Calculated properties

HSE06 gives RbPbCl₃ (R3̄, #148) a theoretical lowest direct bandgap of 4.73 eV, a theoretical band gap including spin-orbit coupling of 4.06 eV and a theoretical direct band gap with SOC of 4.19 eV. HSE06 gives C₁₁H₁₂F₂O₄ (C2, #5) a theoretical lowest direct bandgap of 5.15 eV and a theoretical band gap including spin-orbit coupling of 4.96 eV.